MACE-MPA-0 (machine-learned potential) predicts that a neutral Hg_S center in orthorhombic CdHgSTe [I212121, #24] (vs. pure elements, 32 atoms/cell) has a defect formation energy of 1.61 eV.
PET-OMat-S (machine-learned potential) predicts that a neutral V_H center in CsCl-type RbH (32-site supercell, μ_Rb at the Rb-rich limit) has a defect formation energy of 0.78 eV.
r²SCAN predicts that the monoclinic HgP2(11-20) surface [Cm, #8] (8.3 Å thin film) has a surface energy of 0.57 J/m².
r²SCAN gives Pb substituting for Ge (site 1 of 2) in Ba4Ge2O [P21/m] (1 in 8) a density of states within about 0.4 eV of the Fermi level of 0.291 states/eV per atom.
HISS predicts that orthorhombic Ti3SiC [Pnma, #62] has a calculated band gap of 0.00 eV.
GGA-PBEsol gives a neutral V_B center in trigonal HfZr2B6 [P-31m, #162] (vs. pure elements, 27 atoms/cell) a defect formation energy of 3.64 eV.
r²SCAN+rVV10 predicts that the monoclinic NiV2Se4(010) surface [C2/m, #12] (5.0 Å thin film) has a work function of 5.20 eV.
GGA-PBEsol predicts that hexagonal Y2RuFe3 [P63/mmc, #194] has an elastic constant C13 of 92.72 GPa, an elastic constant C33 of 202.7 GPa, an elastic constant C44 of 35.25 GPa, a largest spin moment on one atom of 1.742 μB, a Poisson's ratio (Hill average) of 0.346 and a longitudinal speed of sound in a polycrystal of 4.801 km/s.